Calculated properties

According to r2SCAN on HSE06 geometries, F on O's site next to a vacancy of O in hexagonal La2O3 (space group P-3m1) (charge -1, spin 1, on the O site with 6 La at a mean 2.73 Å and the O site with 4 La at a mean 2.39 Å, about Cs symmetry, nucleus: La with 5 O at 2.31 to 2.84 Å and 1 F at 2.95 Å, 3.81 Å from the atom with the most spin, mean of 2 alike) (remark: hardly checked against measurements for such a metal; the orbital term is left out, and may be large; the isotropic part lacks core polarization) has an isotropic HFCC for lanthanum-139 of 29.3 MHz and an anisotropic HF constant b of ¹³⁹La (defined by A∥ = a + 2b) of -7.89 MHz.